Computed values

crystal & case & functional & remark & ΔE‡ from the separately adsorbed reactants [eV] \\
\hline
reaction Rh(hfac)(CO)2* + O* → Rh(CO)2* + CF3C(O)2CHC(CF3)O* on Rh(100) & hfac: hexafluoroacetylacetonate & optB88-vdW//rev-vdW-DF2 & the same calculation in rev-vdW-DF2 missed its lab check; only an estimate, as no saddle converged & 1.13 \\
reaction Ru(Me-amd)2(CO)2* + O* → Ru(Me-amd)2(CO)* + CO2* on Ru(0001) precovered with 5.0 O per nm² & 1.59 nm² cell, Me-amd: N,N'-dimethylacetamidinate & r2SCAN+rVV10//rev-vdW-DF2 & the same calculation in rev-vdW-DF2 missed its lab check on clean surfaces' barriers; the barrier may be far too high, as the path may not begin at the reactant's lowest pose; a lower path, on which other bonds change too, may exist; the barrier may be too low, as DFT didn't follow the whole path; DFT didn't follow the whole path & 2.98 \\
reaction Mo(acac)3* + O* → Mo(CH3C(O)CC(CH3)O)(acac)2* + OH* on Mo(110) precovered with 6.8 O per nm² & 1.75 nm² cell, acac: acetylacetonate & rev-vdW-DF2 & this method missed its lab check on clean surfaces' barriers; close to its periodic image, so may depend on the cell's size & 2.17 \\
surface reaction CHCCHCCH* + O* ⟶ CHCCHCC* + OH* on the Ir(100) slab & - & r2SCAN+rVV10//rev-vdW-DF2 & the same calculation in rev-vdW-DF2 missed its lab check & 0.96 \\
reaction Cu(hfac)* + H* → Cu* + Hhfac* on Al/Cu-terminated η2-CuAl(001) (axes b < c < a) & Hhfac: hexafluoroacetylacetone (enol), hfac: hexafluoroacetylacetonate & RPBE//rev-vdW-DF2 & the saddle is only one stage's, and another may be higher; DFT didn't follow the whole path & 1.49 \\
reaction Al(CH3)* + H* → Al* + CH4* on Al-terminated D023-ZrAl3(110) & - & r2SCAN+rVV10//rev-vdW-DF2 & the same calculation in rev-vdW-DF2 missed its lab check & 2.04 \\
Si$_3$H$_8$* + Br* → SiH$_3$SiH$_2$SiH$_2$* + HBr* on Mo/Si-terminated tetragonal MoSi$_2$(110) & - & rev-vdW-DF2 & this method missed its lab check; an adsorbate has partly split & 1.15 \\
reaction HfCp2Cl2* + H* → HfCpCl2* + CpH* on Hf/N-terminated HfN(100) & - & rev-vdW-DF2 & this method missed its lab check; a lower minimum lies just before the saddle; only an estimate, as no saddle converged & 0.89 \\
reaction H2O* + O* → 2 OH* on Si/Ti-terminated C54-TiSi2(131) (axes a < b < c) & - & r2SCAN+rVV10//rev-vdW-DF2 & the same calculation in rev-vdW-DF2 missed its lab check & 0.50 \\
Ni(111) surface reaction step Al(CH$_3$)$_2$(s) + NiCl$_2$(s) → Al(CH$_3$)$_2$Cl(s) + NiCl(s), with (s) denoting an adsorbed surface species & - & rev-vdW-DF2 & this method missed its lab check; only an estimate, as no saddle converged & 0.39 \\